TlCaCd₄O(OH)₆F₅ in Pm, monoclinic by r2SCAN+rVV10 -> computed least direct gap 1.63 eV